DFT results

Calculations on orthorhombic In₅P₃S₃ (Pmm2, #25) with sX-LDA yield a theoretical VBM–CBM gap of 1.25 eV.

Calculations on the orthorhombic Cu₂GeSeTe₂ (100) surface (Imm2, #44) (6.4 Å film) with DFT (PBEsol) (remark: doubtful) yield an electronic density of states near the Fermi level (within about 0.2 eV) of 0.214 states/eV per atom.

Calculations on the (001) surface of PdAgF4 (P21/c) (5.6 Å film) with hybrid DFT (HSE06) (remark: doubtful: a missing or small moment may come from starting with too little spin, or none) yield a theoretical VBM–CBM gap of 0.00 eV.

With hybrid DFT (HSE06), we obtain for neutral Ni_Mo (6-fold site) in monoclinic molybdenum nickel silicide (Mo₉NiSi₆) (C2, #5) (32-atom cell, from the pure elements) (remark: doubtful: it includes the strain energy of another functional's geometry) an energy of formation of -0.83 eV.

Calculations on Nb_Zr (11-fold site) in trigonal Zr₆AuBi₂ intermetallic (P31m, #157) (1 in 18) with DFT (PBEsol) yield an electronic density of states near the Fermi level (within about 0.4 eV) of 0.720 states/eV per atom.

Calculations on B substituting for N (site 2 of 4) in NbW4CN4 (P3m1) (1 in 16) with DFT (r2SCAN) yield a substitution energy E_sub of -1.55 eV.

With r2SCAN+SOC, we obtain for the (101) surface of CeCoSb2 (P4/nmm) (7.8 Å film) a magnetic moment per atom of 0.27 μB per atom.

Calculations on BaIrRhCu (R3m) with DFT (PBEsol) yield an electronic density of states near the Fermi level (within about 0.4 eV) of 0.885 states/eV per atom, a spin polarization around the Fermi energy of -7.83 % and a highest spin magnetic moment among all atomic sites of 0.270 μ_B.

Calculations on orthorhombic Al₇AsP₆ (Imm2, #44) with hybrid DFT (HSE06) yield a theoretical widest gap in the density of states around EF of 2.120 eV and a theoretical energy separation between the highest filled and lowest empty states of 2.120 eV.

With TM, we obtain for the (10-10) surface of NbIr3 (P63/mmc) (9.6 Å film) a workfunction of 4.62 eV.

Calculations on Sb_Te in a sheet of HITeZr (1 in 9) with DFT (r2SCAN) yield a total spin moment ms of the cell of 1 μ_B and a highest spin magnetic moment among all atomic sites of 0.296 μ_B.

With DFT (r2SCAN), we obtain for the (11-20) surface of HfZr2N (R-3m) (8.0 Å film) a surface energy σ of 2.06 J/m^2.

Calculations on Co substituting for Mn in MnFe3N4 (I-42m) (1 in 4) with DFT (PBEsol) yield an electronic density of states near the Fermi level (within about 0.4 eV) of 0.750 states/eV per atom.

With DFT (PBEsol), we obtain for Ga_In in monoclinic indium niobium oxide (InNbO₄) (P2/c, #13) (1 in 4) a substitution energy E_sub of -0.28 eV.

With DFT (r2SCAN), we obtain for neutral Ga_P in trigonal As₃Ga₂In₂P (P3m1, #156) (32-atom cell, from the pure elements) (remark: doubtful) an energy of formation of 1.86 eV.

Calculations on a (101̄1)-oriented surface of rhombohedral titanium carbide (Ti₄C) (R3̄m, #166) (5.1 Å film) with vdW-DF-cx yield a workfunction of 3.14 eV.

With vdW-DF2, we obtain for a (001)-oriented surface of tetragonal InAl₈ intermetallic (I4/mmm, #139) (6.0 Å film) (remark: doubtful) an electronic density of states near the Fermi level (within about 0.2 eV) of 0.524 states/eV per atom.

Calculations on As_S (site 2 of 5) in monoclinic ordered PbS₀.₆₂₅Se₀.₃₇₅ (Pm, #6) (1 in 10) with r2SCAN+rVV10+SOC yield a theoretical energy separation between the highest filled and lowest empty states of 0.000 eV.

With DFT (r2SCAN), we obtain for S substituting for O (site 1 of 3) in Sr2Zr3O8 (C2/m) (1 in 16) a substitution energy E_sub of 2.81 eV.

Calculations on a 2D sheet of hexagonal SeTe₂ (P6₃mc, #186) (2 layers) with TASK (remark: doubtful) yield an ionisation energy of 5.83 eV.

With HSE12s, we obtain for Au_Ti in δ′-NTi₂ (1 in 20) an electronic density of states near the Fermi level (within about 0.4 eV) of 0.369 states/eV per atom.

With DFT (r2SCAN), we obtain for a (100)-oriented surface of orthorhombic ScZr₂Co intermetallic (Pnma, #62) (12.3 Å film) a surface energy σ of 1.85 J/m^2.

Calculations on the rhombohedral Pb₃S₃SeSn (112̄0) surface (R3m, #160) (6.3 Å film) with HISS+SOC (remark: doubtful: the cell's symmetry or starting geometry may have kept it from a lower structure) yield a theoretical direct band gap of 1.119 eV.

Calculations on W_Pt in L12 Cu₃Pt (1 in 8) with DFT (r2SCAN) yield a substitution energy E_sub of 2.77 eV.